[r²SCAN-D4//ωB97X-D3(BJ)] gas-phase electron-impact dissociative ionization IrH(PF3)4 + e⁻ → H⁺ + Ir(PF3)4 + 2e⁻ (remark: not checked against measurements): thermochemical threshold energy at 0 K = 17.06 eV
[rev-vdW-DF2//r²SCAN+rVV10] Ge(111), with one H on each top Ge atom, etch step (*Ge)GeI3 → *GeI + GeI2(g) (GeI2 leaving), 1.25 nm² cell (remark: not checked against measurements): reaction energy (to the adsorbed products, before desorption) = 0.16 eV
[r2SCAN] low-density amorphous InGaZnO4 (4.75 g/cm³), O atom (neighbours Ga at 1.87 Å (which has 4 O), In at 2.14 Å (5 O), In at 2.20 Å (4 O); 3.39 Å from the defect) at an O vacancy holding one H (charge 0; as H on metal; the missing O was bonded to 1 In, 1 Ga and 1 Zn; nearest metals Zn at 1.7 Å, Ga at 1.9 Å, In at 2.8 Å, Ga at 3.2 Å and Zn at 3.7 Å) (remark: not checked against measurements; a learned potential made the glass; it may ionize in a larger cell; this form is never the stable one in HSE06): isotropic ¹⁷O hyperfine coupling = -84.0 MHz, principal ¹⁷O hyperfine value (smallest in size) = -77.0 MHz, principal ¹⁷O hyperfine value (middle in size) = -78.0 MHz, principal ¹⁷O hyperfine value (largest in size) = -97.0 MHz
[ωB97X-D3(BJ)] gaseous AsCl2(NHtBu)⁺, doublet, cation of: (tert-butylamino)dichloroarsine (remark: the ion is at best metastable): zero-point energy = 3.830 eV
[HSE06 on r²SCAN geometries] amorphous form of Ga2O3, O atom (neighbours Ga at 1.76 Å (which has 4 O), Ga at 1.84 Å (4 O), Ga at 2.31 Å (5 O); 2.77 Å from the defect) at an O vacancy (charge +2; the missing O was bonded to 3 Ga; nearest metals Ga at 2.1 Å, Ga at 2.4 Å, Ga at 3.0 Å, Ga at 3.2 Å and Ga at 3.5 Å) (remark: such values missed their lab check; a learned potential made the glass; the structure isn't a minimum in HSE06; includes a lasting rearrangement of the glass): quadrupole coupling C_Q of ¹⁷O = -4.91 MHz, field-gradient asymmetry η = 0.88
[RPBE//PBE0-D3(BJ)] gas-phase reaction Al(N(CH3)2)2(hfac) → Al(N(CH3)2)2 + hfac, hfac: hexafluoroacetylacetonate (remark: not checked against measurements): reaction enthalpy at 298 K = 486.9 kJ/mol
[ωB97M-V/SMD//B3LYP-D4] aqueous cleavage of the Si-O bond of Si(OH)3-OAs(OH)2 (a cluster model of arsenic-doped oxide) by water, neat H₂O, associative path, 3 added explicit H₂O (remark: this method missed its lab check): gas-phase electronic part of the Gibbs energy barrier at 25 °C = 14.4 kJ/mol, continuum solvation part of the Gibbs energy barrier at 25 °C = 13.0 kJ/mol, zero-point part of the Gibbs energy barrier at 25 °C = 4.1 kJ/mol, thermal enthalpy part of the Gibbs energy barrier at 25 °C = -4.4 kJ/mol, entropic (-TΔS) part of the Gibbs energy barrier at 25 °C = 53.5 kJ/mol
[r2SCAN] 4H-SiC, Si-site vacancy adjacent to a H interstitial defect, 4H polytype, charge -1, C3v symmetry, atom: the defect's H, with 1 C as neighbours (remark: the ground state's spin is unsure): single-atom (Einstein) wavenumber (stiffest axis, with all other atoms held) = 2912 cm-1, single-atom (Einstein) wavenumber (middle axis, with all other atoms held) = 964 cm-1, single-atom (Einstein) wavenumber (softest axis, with all other atoms held) = 957 cm-1